Simulation summary

r2SCAN predicts that Mo₂Ru₃W₃ in Pm, monoclinic has a volume of 15.1 Å³/atom.
PBEsol+D3 gives Ag₂AlGaS₄ in I4̄, tetragonal a hole mass (harmonic mean over directions) of 0.595 m_e.
optPBE-vdW gives CrWMo2C2N2 in P-3m1 an energy of formation of -0.31 eV/atom.
r²SCAN+D3(BJ) predicts that C₂H₈ClN₅O in P1̄, triclinic (remark: doubtful) has a hole mass (harmonic mean over directions) of 3.769 m_e.